Simulation summary

rhombohedral AlMgZnSbO6 (R3) was studied in LDA (remark: doubtful: it includes the strain energy of another functional's geometry), where its E_mix (ref. AlZn2SbO6 and AlMg2SbO6, both R3) equals 3.538 meV/atom.